Calculated properties

Within LC-ωPBE, dangling bond on a silicon atom with two Si and one O nearest neighbors, in the vicinity of the HfO2/Si(001) interface (0.4 Å into the Si from interface 1, the upper (001) face of Si against HfO2, total charge 0, reaction: Si• + NH3 → Si-NH2 + H) (remark: one path at one site in one model; the bonds that change differ from those named; the released atom ends up bonded, not free; not checked against measurements) is found to have an energy of the transition state relative to the neutral dangling bond alone and NH3 in the gas of 0.99 eV.

B on N's site next to Si on B's site in h-BN (space group P63/mmc) (at the measured lattice, charge 0, spin 1/2, about Cs symmetry, nucleus: Si with 2 N at 1.66 Å and 1 B at 1.76 Å, part of the defect, 1.76 Å from the atom with the most spin) was studied in r2SCAN on HSE06 geometries (remark: the isotropic part lacks core polarization), where its isotropic ²⁹Si hyperfine coupling a equals -23.4 MHz and its axial ²⁹Si hyperfine coupling b (A∥ = a + 2b) equals -19.4 MHz.

An Y substitutional on Ni in trinickel silicide (space group Pm-3m) was studied in DFT-r2SCAN, where its Bader charge of Y equals 1.43 e, its magnetic moment of Y equals 0 μB, its relaxation volume equals 18.3 Å³, its shortest Y-Ni distance equals 2.58 Å and its shortest Y-Si distance equals 2.73 Å.

Cd migration by the vacancy mechanism in TiSi (space group Pnma) (on Si's site, paired with a vacancy of Si, axes b < c < a) was studied in DFT-r2SCAN (remark: this method missed its lab check; an upper bound), where its activation energy of diffusion at a fixed vacancy concentration equals 3.04 eV.